Calculated properties

FeCo$_8$ in No. 139, (301) slab / RPBE / adsorption energy of whole CO in RPBE -1.40 eV
germanium(IV) selenide in No. 43 / r²SCAN+rVV10 / density 4.38 g/cm³ / energy above competing phases 6 meV/atom / cohesive energy 3.43 eV/atom; vs expt.: GeSe2 (amorphous): density = 4.16 g/cm³ (293 K); GeSe2 (phase not stated): cohesive energy = 3.14 eV per atom (heats of formation)
Y2PdAl in P4/mmm / DFT-r2SCAN / density 5.74 g/cm³ / energy above competing phases 45 meV/atom / cohesive energy 4.64 eV/atom / states at Fermi level 0.49 per eV per atom
La$_2$ZnO$_4$ in No. 62 / HSEsol / theoretical least direct gap 4.35 eV / density 5.76 g/cm³ / energy above competing phases 43 meV/atom